Computed values

With optB86b-vdW, we obtain for a parallel bilayer of BN in Ab Ab stacking (at -1% biaxial strain, sites lettered from the bottom, anions in capitals) (remark: not checked against measurements; sensitive to the choice of valence shells) an energy relative to Ab Bc stacking of 26.51 meV per unit cell and a vdW gap d<sub>vdW</sub> (atomic plane to atomic plane) of 3.536 Å.